First-principles data

[RPBE] Cl at the asymmetric 60° grain boundary (-9 3 4)/(-5 -1 20) in C11b MoSi2, most stable arrangement found, 3.32 solute atoms per nm² (remark: not checked against measurements; the solute changed the boundary's structure; a lower structure may exist): average ΔE_seg per solute relative to the lowest-energy bulk site in MoSi₂ (negative values favor segregation) = -7.26 eV